compound; case; method; remark; equilibrium charge state for EF = E_VBM of 4H-SiC [e]; stable charge state for EF at the 4H-SiC conduction band minimum [e]
interstitial C near the interface of SiO₂ on the polar faces of 4H-SiC; interface 1 of 4H-SiC(0001) (Si face) with SiO₂, 6.8 Å into the 4H-SiC, 1 C + 2 Si neighbours bonded for q = +2, 1 C + 3 Si for q = -2; HISS; "one site in one model; shallow levels aren't counted; a lower state of another sort isn't counted"; 2; -2